Calculated properties

MnZnTi₂O₆ (No. 146), neutral Zn on the Ti site (Zn_Ti) (site 2 of 2), supercell of 40 atoms by PBEsol+DMFT -> largest lasting moment of a d shell in the paramagnet 4.778 μB, largest instantaneous moment of a d shell 4.802 μB
Mn₂FeAl₃ (No. 123) by PBEsol+DMFT -> largest lasting moment of a d shell in the paramagnet 2.120 μB, largest instantaneous moment of a d shell 2.662 μB
SrNi₂Si₂N (100) surface (No. 139), 7.6 Å slab by PBEsol+DMFT -> largest lasting moment of a d shell in the paramagnet 0.047 μB, largest instantaneous moment of a d shell 0.971 μB, mass enhancement of the quasiparticles 1.135
Hf₉Ta₂NbO₃ (No. 164) by PBEsol+DMFT -> largest lasting moment of a d shell in the paramagnet 0.135 μB, largest instantaneous moment of a d shell 1.749 μB, mass enhancement of the quasiparticles 1.018
Co₂Ni₃ (No. 139) by PBEsol+DMFT -> largest lasting moment of a d shell in the paramagnet 1.101 μB, largest instantaneous moment of a d shell 1.696 μB, mass enhancement of the quasiparticles 2.529
Fe₃Co₄ (No. 139) by PBEsol+DMFT -> largest lasting moment of a d shell in the paramagnet 2.279 μB, largest instantaneous moment of a d shell 2.593 μB
ZrFeCo₂ (No. 12) by PBEsol+DMFT -> largest lasting moment of a d shell in the paramagnet 1.621 μB, largest instantaneous moment of a d shell 2.269 μB
CrTi₂Te₄, film, in (110) orientation,, thickness ≈ 7 Å, indices referred to the ordered cell, S substituted for the outermost Te by PBEsol+DMFT -> largest lasting moment of a d shell in the paramagnet 4.108 μB, largest instantaneous moment of a d shell 4.223 μB
CoCr₂Se₄ (110) surface (No. 12), 3.4 Å slab by PBEsol+DMFT -> largest lasting moment of a d shell in the paramagnet 3.115 μB, largest instantaneous moment of a d shell 3.423 μB
NbCu₂ (No. 194) by PBEsol+DMFT -> largest lasting moment of a d shell in the paramagnet 0.377 μB, largest instantaneous moment of a d shell 1.818 μB, mass enhancement of the quasiparticles 1.206
TaMoCN (No. 164), neutral Ta on the Mo site (Ta_Mo), supercell of 32 atoms by PBEsol+DMFT -> largest lasting moment of a d shell in the paramagnet 0.096 μB, largest instantaneous moment of a d shell 1.728 μB
Sc₂Fe₂CSn₂ (010) surface (No. 12), 5.1 Å slab by PBEsol+DMFT -> largest lasting moment of a d shell in the paramagnet 1.171 μB, largest instantaneous moment of a d shell 2.040 μB, mass enhancement of the quasiparticles 2.520